Calculated properties

SCAN run on Ag12InSn3 (space group P4/mmm), neutral Sn vacancy (site 1 of 2), 32-atom cell (remark: doubtful) finished: density of states within about 0.4 eV of the Fermi level = 0.317 states/eV per atom
OFR2 run on Cu8Mg3Y (space group Cm, No. 8) finished: density of states within about 0.4 eV of the Fermi level = 0.461 states/eV per atom
PBEsol run on Ag4Zn3 (space group I4/mmm, No. 139) (remark: doubtful) finished: density of states within about 0.4 eV of the Fermi level = 0.279 states/eV per atom
PBEsol run on Ti3Mn8Ga (space group P3m1), Zr substituting for Ti (next to 12 Mn and 4 Ti), 1 in 9 finished: density of states within about 0.4 eV of the Fermi level = 1.131 states/eV per atom
r2SCAN+SOC run on AsGa4InSb4 (space group R3m, No. 160), neutral Ga_i center, 30-atom cell finished: density of states within about 0.4 eV of the Fermi level = 0.155 states/eV per atom
HSE12 run on AuBiPdPt (space group F-43m, No. 216), neutral V_Bi center, 32-atom cell (remark: doubtful) finished: density of states within about 0.4 eV of the Fermi level = 0.304 states/eV per atom
HSE06 run on MoSn2 (space group I4/mcm) finished: density of states within about 0.4 eV of the Fermi level = 0.288 states/eV per atom
r2SCAN+SOC run on P2PdW (space group P6_3/mmc, No. 194), Bi_P center, 1 in 16 finished: density of states within about 0.4 eV of the Fermi level = 0.302 states/eV per atom
HSE06 run on Au3BaPt2 (space group P6/mmm, No. 191) (remark: doubtful) finished: density of states within about 0.4 eV of the Fermi level = 0.249 states/eV per atom
HSE12s run on C7Nb2Ta5 (space group R-3m, No. 166), Cl_C center (site 3 of 4), 14.3% Cl finished: density of states within about 0.4 eV of the Fermi level = 0.241 states/eV per atom
LDA run on B20 AlPt (space group P2_13, No. 198), Zn_Pt center, 1 in 16 finished: density of states within about 0.4 eV of the Fermi level = 0.136 states/eV per atom
PBEsol run on AgCo (space group R-3m, No. 166) finished: density of states within about 0.4 eV of the Fermi level = 1.121 states/eV per atom, spin polarisation near the Fermi level = -74.48 %, largest spin moment on one atom = 1.766 μB
HISS run on SnV3 (space group P4/mmm, No. 123), neutral v_V center (site 1 of 2), 32-atom cell finished: density of states within about 0.4 eV of the Fermi level = 0.538 states/eV per atom
HSE06 run on Zr4GaSb (space group P4/mcc), Hg substituting for Ga, 1 in 4 finished: density of states within about 0.4 eV of the Fermi level = 0.544 states/eV per atom
HSE06 run on MoRh4 (space group C2/m, No. 12), Mn_Mo center, 1 in 6 finished: density of states within about 0.4 eV of the Fermi level = 0.764 states/eV per atom, spin polarisation near the Fermi level = 0.68 %, net spin moment of the cell = 4.853 μB, largest spin moment on one atom = 4.280 μB
HSE06 run on NbMnAu2 (space group P4/mmm), neutral Au-on-Mn antisite, 32-atom cell finished: density of states within about 0.4 eV of the Fermi level = 0.464 states/eV per atom, spin polarisation near the Fermi level = 1.76 %, net spin moment of the cell = 4.621 μB, largest spin moment on one atom = 4.455 μB
HSEsol run on CuIn5Y (space group P4/mmm, No. 123), neutral Cu_In center (12-fold site), 28-atom cell finished: density of states within about 0.4 eV of the Fermi level = 0.373 states/eV per atom
HSE06 run on TiAl3-type Pt3V, Si_V center, 1 in 8 finished: density of states within about 0.4 eV of the Fermi level = 0.572 states/eV per atom, spin polarisation near the Fermi level = 34.56 %, net spin moment of the cell = 8.357 μB, largest spin moment on one atom = 1.942 μB
r2SCAN run on AlAsIn3N3 (space group P3m1, No. 156), S_As center, 1 in 4 finished: density of states within about 0.4 eV of the Fermi level = 0.049 states/eV per atom
PBEsol run on FeCo10Ni (space group Pmm2) finished: density of states within about 0.4 eV of the Fermi level = 1.063 states/eV per atom, spin polarisation near the Fermi level = -40.51 %, largest spin moment on one atom = 2.392 μB
r2SCAN run on Mo3W (space group P4/mmm, No. 123), neutral W_Mo center (next to 4 Mo and 4 W), 32-atom cell finished: density of states within about 0.4 eV of the Fermi level = 0.562 states/eV per atom
HISS run on N2SiSnTi4 (space group P-6m2, No. 187), Cl_N center, 1 in 8 finished: density of states within about 0.4 eV of the Fermi level = 0.473 states/eV per atom
HSE06 run on VW3N4 (space group Pmm2) finished: density of states within about 0.4 eV of the Fermi level = 0.421 states/eV per atom
TPSS run on AlB2Cr2 (space group Cmmm, No. 65), vanadium substituting for chromium, 25% V finished: density of states within about 0.4 eV of the Fermi level = 0.675 states/eV per atom
PBEsol run on CoSi2Ti2 (space group P4/mbm, No. 127), neutral Co_Si center, 30-atom cell finished: density of states within about 0.4 eV of the Fermi level = 0.636 states/eV per atom
r2SCAN run on AuGa5Ti6 (space group Immm, No. 71) finished: density of states within about 0.4 eV of the Fermi level = 0.788 states/eV per atom
HSE06 run on AlB2-type yttrium diboride, K_Y center, 1 in 8 finished: density of states within about 0.4 eV of the Fermi level = 0.236 states/eV per atom
PBEsol run on BaNiGe (space group Pnma), Sb substituting for Ge, 1 in 8 finished: density of states within about 0.4 eV of the Fermi level = 0.588 states/eV per atom
SG4 run on Cu4La3Zn7 (space group C2/m, No. 12) finished: density of states within about 0.4 eV of the Fermi level = 0.564 states/eV per atom
HSE06 run on Sc2IrPt (space group Cmmm) finished: density of states within about 0.4 eV of the Fermi level = 0.372 states/eV per atom
r2SCAN run on Pt3Yb (space group Pm-3m, No. 221), Fe_Pt center, 1 in 24 (remark: 4f moments left out) finished: density of states within about 0.4 eV of the Fermi level = 0.676 states/eV per atom, spin polarisation near the Fermi level = -0.82 %, net spin moment of the cell = 4.431 μB, largest spin moment on one atom = 3.334 μB
TM run on Sr8Sb5Te (space group I-4) finished: density of states within about 0.4 eV of the Fermi level = 0.581 states/eV per atom